Computed values

compound & system & method & remark & result \\
\hline
amorphous Al2O3 with 7.2 OH per nm² & Cl atom (bonded to Si; Cl-Si 2.08 Å) of intact adsorbed SiMeCl3, coverage 0.90 per nm² & PBEsol ΔSCF on r2SCAN+rVV10 geometries & not checked against measurements; one small patch, and a learned potential made the glass; the surface is metastable, as it has a lower form; at best metastable, as a reacted form is lower; a bond of the surface opens & core-level Cl 2p3/2 binding-energy shift (relative to Cl bonded to Si in gaseous SiMeCl3) -1.80 eV \\
C interstitial at the asymmetric Σ23 (5 -14 3)/(-5 -13 6) grain boundary in bcc Mo (40.5° misorientation) & MLFF-screened site, rank 2 out of 82 counting from the most stable, areal solute concentration 0.66 atoms/nm² & DFT-r2SCAN & not checked against measurements & segregation energy from its most stable site in bulk Mo (negative if bound) -2.40 eV \\